According to LAK, GeO₈SiTi₂ (Imm2, no. 44) has a formation energy of -2.83 eV per atom. According to rVV10, PtS₄W (P2/m, no. 10) has a formation energy of -0.42 eV per atom. According to LDA, AsInO₄ (Cmcm, no. 63) has a formation energy of -1.68 eV per atom. Experimentally, AsInO4 (phase not stated) has a formation enthalpy of -233.8 kcal/mol (298 K). According to r²SCAN, Sn2GeSiO8 (Imm2) has a formation energy of -2.05 eV per atom. At the r²SCAN level, AsBa₂Br₂Cs (P-6m2, no. 187) shows a formation energy of -1.91 eV per atom. At the PET-OMAD-S (machine-learned potential) level, Hf₂SSe₂Te (P3m1, no. 156) (ordered P3m1 structure with 10% unlike-atom pairs) (remark: doubtful: it includes the strain energy of another functional's geometry) shows a formation energy of -1.26 eV per atom. At the AM05 level, Al₂NP (Ima2, no. 46) (remark: doubtful: it includes the strain energy of another functional's geometry) shows a formation energy of -0.68 eV per atom. According to PBEsol, O₈Si₃Sn (C2/m, no. 12) (remark: doubtful: it includes the strain energy of another functional's geometry) has a formation energy of -2.42 eV per atom. At the PBE level, CuOSZn (Pmmm, no. 47) shows a formation energy of -0.26 eV per atom. According to optB88-vdW, MoReS₈W₂ (Cm, no. 8) (remark: doubtful: it includes the strain energy of another functional's geometry) has a formation energy of -0.93 eV per atom. According to PBE, Y2Sc3GaN6 (C2/m) has a formation energy of -1.42 eV per atom. According to PBE+U, SrMn2Nb2O9 (Cmc21) has a formation energy of -2.69 eV per atom. At the MACE-MPA-0 (machine-learned potential) level, Ge₃Ir₈Si (Pmm2, no. 25) shows a formation energy of -0.07 eV per atom. According to PBEsol+D3(BJ), CdHgTe₃Zn (P3m1, no. 156) has a formation energy of -0.21 eV per atom. At the PET-OMat-S (machine-learned potential) level, Al₂Nb (Fddd, no. 70) shows a formation energy of -0.03 eV per atom. At the PET-OMat-S (machine-learned potential) level, Co₃Ni₃Sb₂ (P4mm, no. 99) shows a formation energy of -0.04 eV per atom. According to PET-OMat-S (machine-learned potential), AlW (Cmcm, no. 63) has a formation energy of 0.06 eV per atom. At the r²SCAN level, LiZn3SbO6 (R-3c) (remark: doubtful: it includes the strain energy of another functional's geometry) shows a formation energy of -1.62 eV per atom. According to optB88-vdW, C₅Si₄Ta₂ (R-3m, no. 166) (remark: doubtful: it includes the strain energy of another functional's geometry) has a formation energy of -0.06 eV per atom. At the PBEsol level, a nanosheet of Ga₃S₂Se₄Tl₃ shows a formation energy of -0.37 eV per atom. According to vdW-DF, O₆Pb₂TiZr (Pmm2, no. 25) has a formation energy of -2.64 eV per atom. According to MACE-MPA-0 (machine-learned potential), BaNi2AsP (I4mm) has a formation energy of -0.73 eV per atom. According to PBEsol, InN₈ScY₆ (C2/m, no. 12) has a formation energy of -1.63 eV per atom. At the PBEsol level, BaSrZr2O6 (Fm-3m) shows a formation energy of -3.38 eV per atom.